crystal & symmetry & case & theory & remark & result \\
\hline
HgTeSe$_{2}$ & - & free-standing 2D crystal & LDA & - & valence band maximum below the vacuum level 5.58 eV \\
AgOF & #12 & (010) surface, film 9.6 angstroms in thickness & r2SCAN & - & average nearest-neighbor distance ⟨d$_{NN}$⟩ 1.898 angstrom; z$_{max}$ − z$_{min}$ of the slab's atomic positions 7.441 angstrom; shortest interatomic distance 1.260 angstrom \\
In3AlN2As2 & Pm & neutral As-on-In antisite (site 2 of 6), 32-atom cell, from the pure elements & r²SCAN+SOC & doubtful: it includes the strain energy of another functional's geometry & defect formation energy 1.02 eV \\
Ag$_{2}$GeSSe$_{2}$ & #36 & (010) surface, film 10.7 angstroms in thickness & PBEsol & - & valence band maximum below the vacuum level 5.40 eV \\